DFT results

Q: What does a learned potential, quasi-harmonic to first order, on a structure that the potential relaxed and DFT didn't give for CuZr2N3 [R-3m]?
A: The axial thermal expansivity (1/c)(dc/dT) at 300 K from an ML potential is 0.7 ×10⁻⁶ K⁻¹.